DFT results

When a cesium-for-barium substitution (Cs_Ba) (10-fold site) in Ba4OBr6 (P63mc) (site fraction 1/16) is calculated with r2SCAN meta-GGA, the substitution energy is 4.09 eV.

We ran HSE12s on Sr4Pt2Cu6PbAs7 (C2) (close pair) (remark: doubtful: it includes the strain energy of another functional's geometry) and found that its interaction energy of the pair (negative for attraction) is 0.024 eV.

We ran DFT (PBEsol) on CuTi6Te2 (P-62m) and found that its volume is 17.1 Å³ per atom.

We ran BEEF-vdW on a nickel-for-niobium substitution (Ni_Nb) in NbKO3 (P4mm) (25% Ni substitution) and found that its computed widest gap near the Fermi level is 1.188 eV and its computed gap between filled and empty levels is 0.000 eV.

When a neutral Lu vacancy (8-fold site) in Lu5Si3 (P63/mcm) (32-atom cell, Lu-rich) is calculated with vdW-DF (remark: doubtful: it includes the strain energy of another functional's geometry), the defect formation energy is 1.75 eV.

We ran AM05 on a gold-for-tantalum substitution (Au_Ta) (12-fold site) in Ta3B2 (P4/mbm) (site fraction 1/18) and found that its density of states within about 0.4 eV of the Fermi level is 0.299 states/eV per atom.

When a neutral chlorine vacancy defect (Vac_Cl) (site 1 of 3) in AlCsCl4 (Pnma) (24-atom supercell, referenced to the pure elements) is calculated with HSE06 hybrid DFT, the defect formation energy is 3.98 eV.

When the (110) surface of NbV2Mo (P4/mmm) (4.3 Å film) is calculated with HSE06 hybrid DFT, the density of states within about 0.2 eV of the Fermi level is 1.129 states/eV per atom.